Computed values

Q: What does r2SCAN+rVV10 give for the (101) surface of Ta2Co2AlSb (I-42d) (no spin)?
A: The work function φ is 4.27 eV.

Task: estimate the r2SCAN meta-GGA result for CsBa11Th4Au24Zn8 (P6mm).
Answer: net magnetization 0.00 Bohr magnetons per atom

Task: estimate the HSE06 hybrid DFT result for MgIn2Te4 (magnesium indium telluride) (I-4).
Answer: valence band complexity factor Nv*K* from HSE06 1.1, minimum effective mass of holes over all directions at the HSE06 level 0.64 mₑ, HSE06 hole effective mass along the heaviest direction 0.65 mₑ, minimum same-k energy spacing between the topmost valence band and the next near the valence band maximum in HSE06 0.03 eV, assured Nv*K* for holes (HSE06) 1.1 and assured valence-band density of states effective mass at the HSE06 level 0.67 mₑ

Q: What does r2SCAN meta-GGA give for the (01-12) surface plane of CuAlF6 (copper aluminum fluoride) (R-3)?
A: The ionization potential (semilocal DFT) is 11.46 eV and the electron affinity at the semilocal level is 9.47 eV.

Q: What does r2SCAN+rVV10 give for ZrCl4 (zirconium chloride) (P2_1/c)?
A: The bulk elastic modulus is 16 GPa.

Task: estimate the r2SCAN meta-GGA result for Sr4PdO5 (strontium palladium oxide) (I4/m).
Answer: net magnetization 0.00 Bohr magnetons per atom

Task: estimate the HSE06 hybrid DFT result for TlIn7N8 (P3m1).
Answer: calculated band-gap energy (incl. SOC) 0.42 eV

Task: estimate the HSE06 hybrid DFT result for Y3SiTe6 (C2/m).
Answer: calculated Eg (direct) 1.99 eV and calculated band-gap energy (incl. SOC) 1.49 eV

Task: estimate the r2SCAN meta-GGA result for YHfGe2 (Pmn21).
Answer: formation enthalpy -0.80 eV/atom

Task: estimate the r2SCAN meta-GGA result for the (1 1 0) surface plane of MnIrB2 (manganese iridium boride) (Amm2).
Answer: work function φ 4.91 eV

Q: What does r2SCAN+U give for the (1 3 1) surface plane of Mg5VO6 (magnesium vanadium oxide) (C2/m)?
A: The IP is 2.40 eV.

Q: What does r2SCAN meta-GGA give for FeNiB (iron nickel boride) (C2)?
A: The calculated density is 7.82 g/cm^3, the E_compound − E_competing phases is 43 meV per atom, the E_coh per atom is 5.39 eV/atom and the total DOS at the Fermi energy is 0.54 per eV per atom.

Q: What does r2SCAN meta-GGA give for the (20-21) surface of ScNiAl (P-62m) (no spin)?
A: The surface energy σ is 1.69 J m⁻².

Q: What does r2SCAN+rVV10 give for GeOF2 (Pnnm)?
A: The volume per atom is 10.7 Å3/atom.

Task: estimate the r2SCAN meta-GGA result for Zr8Ga3Ge11BiTe (Amm2).
Answer: volume per atom 19.7 Å3/atom

Task: estimate the HSE06 hybrid DFT result for Li2TaNbO4 (P-6m2).
Answer: calculated Eg (direct) 2.24 eV

Q: What does r2SCAN meta-GGA give for the (001) surface of La2Os (Pnma)?
A: The work function φ is 2.41 eV.

Task: estimate the r2SCAN meta-GGA result for CaLa2Gd2MgSi2O12 (I4_1/acd).
Answer: volume per atom 13.7 Å3/atom

Q: What does r2SCAN meta-GGA give for Ta3S4 (P63/m)?
A: The net magnetization is 0.00 Bohr magnetons per atom.

Q: What does r2SCAN meta-GGA give for Pb2SbF7 (Cmc21)?
A: The calculated density is 6.90 g/cm^3, the E_compound − E_competing phases is 8 meV per atom and the E_coh per atom is 3.97 eV/atom.

Q: What does HSE06 with spin-orbit coupling where it matters, over all directions give for CaNdGa3O7 (calcium neodymium gallium oxide) (P2_1) (remark: without spin-orbit coupling)?
A: The CBM effective mass is 0.41 mₑ.

Task: estimate the r2SCAN meta-GGA result for the (1 0 0) surface plane of CoP (cobalt phosphide) (P2_1/c).
Answer: surface energy σ 0.87 J m⁻²

Q: What does r2SCAN meta-GGA give for Ba2Ca3C3P2 (Pnma)?
A: The G is 21 GPa and the Young's modulus of elasticity is 55 GPa.

Q: What does r2SCAN meta-GGA give for WMoCo2B2 (tungsten molybdenum cobalt boride) (Pmn2_1)?
A: The formation enthalpy is -0.38 eV/atom.

Q: What does r2SCAN meta-GGA give for Zn5I2O12 (Pn-3)?
A: The calculated Eg is 1.44 eV.

Q: What does r2SCAN meta-GGA give for Li2Ca2ZnGeAs4 (C2/m)?
A: The formation enthalpy is -0.84 eV/atom.

Task: estimate the r2SCAN meta-GGA result for MgTiTeO6 (P312).
Answer: volume per atom 11.1 Å3/atom

Task: estimate the r2SCAN+D4 result for Hg3Bi2Sb2 (mercury bismuth antimonide) (R3m).
Answer: bulk elastic modulus 29 GPa

Task: estimate the r2SCAN+rVV10 result for Bi23MoAs8Te24 (P1).
Answer: volume per atom 33.3 Å3/atom

Q: What does RPBE give for the (001) surface of Ba4Zn2O (P4/mmm)?
A: The DFT-RPBE adsorption energy E_ads of N is -0.25 eV.

Q: What does HSE06 hybrid DFT give for RbPt2IrSe6 (P-31m)?
A: The calculated Eg is 1.87 eV.

Task: estimate the r2SCAN+rVV10 result for the (0 0 1) Cs3Li2SiAs3 surface (C2/m).
Answer: ionization potential (semilocal DFT) 1.48 eV and electron affinity at the semilocal level -0.04 eV